Simulation summary

[r2SCAN+rVV10] amorphous SiO₂ with 4.1 OH per 100 Å² of surface, bis(cyclopentadienyl)ruthenium adsorbed, in-plane cell area 1.45 nm² (remark: one patch of a glass that a learned potential made; the slab has a lower form): change in the cell's dipole moment on adsorption (positive if its positive end points outward) = 0.25 e Å, zero-point correction to the adsorption energy = 0.05 eV, harmonic entropy of adsorption (250 °C, 1 bar) = -166 J/(mol K)
[optB88-vdW//r2SCAN+rVV10] amorphous HfO₂ with 6.7 OH per 100 Å² of surface, reaction Hhfac → hfac* + H* (by O-H scission; Hhfac = hexafluoroacetylacetone (enol)), in-plane cell area 1.19 nm² (remark: not checked against measurements; one patch of a glass that a learned potential made): reaction energy (from the separated reactants to the adsorbed products) = -1.78 eV